DFT results

formula & case & functional & remark & I$_{IR}$ per cell (E ⊥ surface) [km/mol] \\
\hline
(101)-oriented alpha-cristobalite SiO$_2$ with 4.9 Q3 Si-OH surface sites per nm² & band of the torsion of OH bonded to Si (one mode per cell) at the reacting site after the step O-H* + Hf(NEt2)4 → O-Hf(NEt2)3* + HNEt2, 1.6 nm² per periodic cell & rev-vdW-DF2 & not checked against measurements; the product may have lower forms & 4.0 \\
(0001) surface of β-Si$_3$N$_4$ bearing 6.0 NH$_2$ and 6.0 NH per square nanometer & band of the antisymmetric C-H stretch of CH3 bonded to N (the higher in wavenumber of 2 such; 2 modes per cell) at the reacting site after the step N-Hf(NH2)(NMe2)2* + NH3 → N-Hf(NH2)2(NMe2)* + HNMe2 (earlier: Hf(NMe2)4 binds at N-H and loses NMe2 as HNMe2, then NH3 replaces the grafted group's NMe2 with NH2, releasing HNMe2), 1.5 nm² per periodic cell & rev-vdW-DF2 & not checked against measurements; the product may have lower forms & 7.2 \\